Computed values

cubic LiCs2SbI6 in Fm-3m, cubic, ε_biax = +1.5% in the (001) plane, all other strains zero by DFT (PBEsol) (remark: doubtful) -> hole mass (harmonic mean over directions) 0.874 m_e